L10 PdZn (space group P4/mmm), (1 1 0) surface plane
functional: DFT (r2SCAN)
specific surface energy: 1.50 J/m2

Ba₂NiSi (space group Cmcm)
functional: DFT (r2SCAN)
mean atomic volume: 27.6 Å3/atom

La2NiAl (space group Pm-3m)
functional: DFT (r2SCAN)
mean atomic volume: 25.0 Å3/atom

B3 BeS
functional: DFT (r2SCAN)
magnetic moment per atom: 0.00 μB per atom

Zr2Ir9Pt4Al5 (space group P4/mmm)
functional: DFT (r2SCAN)
crystal density: 16.03 g/cc
energy above the lowest-energy combination of other phases: 86 meV per atom
E_coh per atom: 6.65 eV/atom
D(E_F): 0.50 per eV per atom

As₄INaO₆ (space group P6/mmm)
functional: r2SCAN+rVV10
mean atomic volume: 17.7 Å3/atom

Au₃BaGeSc₄ (space group P4/nmm)
functional: DFT (r2SCAN)
formation enthalpy: -0.80 eV/atom

Tc₂WZr (space group Fm-3m), (1 1 0) surface plane
functional: r2SCAN+rVV10
workfunction: 4.57 eV

ClHLa (space group P4/nmm)
functional: DFT (r2SCAN)
highest magnetic moment on any atom: 0.16 Bohr magnetons
magnetic polarization J: 0.00 T
magnitude of the spin polarisation P at the Fermi energy: 0.0 %
energetic preference for ferromagnetism over the lowest-lying alternative ordering: -5 meV per magnetic atom

Al₃As₄Ga (space group P3m1), (10-10) surface plane
functional: HSE06, with the vacuum from r2SCAN+rVV10
HSE06 depth of the valence band maximum below the vacuum level: 5.56 eV
EA (HSE06, most stable surface): 3.49 eV

Fe2TiSi (space group Fm-3m)
functional: DFT (PBEsol)
magnetic moment per atom: 0.00 μB per atom

Cu₄Na₂S₃ (space group C2/m)
functional: DFT (r2SCAN)
calculated VBM–CBM gap: 0.12 eV

Mg2CuIn2 (space group I4/mmm)
functional: DFT (r2SCAN)
mean atomic volume: 20.5 Å3/atom

HfS₃Sr (space group Pm-3m)
functional: GW (G0W0@r2SCAN)
calculated VBM–CBM gap: 1.79 eV

Ca₂FeIO₃ (space group P4/nmm)
functional: r2SCAN+U+rVV10
highest magnetic moment on any atom: 3.76 Bohr magnetons
magnetic polarization J: 0.00 T
energetic preference for ferromagnetism over the lowest-lying alternative ordering: -205 meV per magnetic atom

KP₃Zn₄ (space group R-3m)
functional: the study of doping limits (r2SCAN, against HSE06's band edges)
lowest Fermi level attainable by p-type doping, referenced to the VBM: -0.42 eV
E_C − E_F at the n-type doping limit: 0.37 eV